{"compound": "SeO2", "space_group": "Pmc21", "method": "PET-OMat-S+D3(BJ) (machine-learned potential)", "lowest Γ-point phonon frequency excluding acoustic modes (imaginary reported as negative) [cm⁻¹]": 25.01}
{"compound": "ordered Sb0.5As0.5Bi3", "space_group": "R3m", "method": "HSEsol", "theoretical E_g [eV]": 0.00}